optB86b-vdW gives BiSbNb2O8 [Cm, No. 8] (remark: doubtful: it includes the strain energy of another functional's geometry) an energy of mixing from BiNbO4 and SbNbO4 in the Cmc21 structure of 17.83 meV/atom.